Calculated properties

Formula, Symmetry, Theory, Result
orthorhombic Sb3As, "Pmm2, #25", r2SCAN+rVV10, ΔEf 0.03 eV/atom
MgNi4As2, P42/mnm, DFT (r2SCAN), hyperbolic spectral bandwidth Δ(ħω) 0.00 eV; absorptive part ε2 of the interband dielectric function averaged from 800 to 2500 nm 50